## ScNi2P2 [P-3m1]
DFT-LDA results
remark: doubtful: it includes the strain energy of another functional's geometry
formation energy: -1.00 eV/atom

## rhombohedral NiLiTe₂ [R3̄m, rhombohedral]
AM05 results
formation energy: -0.38 eV/atom

## tetragonal Nb₃Si₂ [P4/mbm, tetragonal]
rMS-RPBEl results
formation energy: -0.65 eV/atom

## tetragonal SnHgAs₂ [I4̄2d, tetragonal]
DFT (PBEsol) results
formation energy: 0.00 eV/atom